Calculated properties

tetragonal perovskite BaTiO₃, Sc_{Ti}
functional: DFT (r2SCAN)
remark: the perfect host is probably unstable at 0 K; this charge state isn't settled
distance from the Sc atom to its nearest neighbour, O (charge 0): 2.07 Å
displacement of the Sc atom from the lattice site (charge 0): 0.06 Å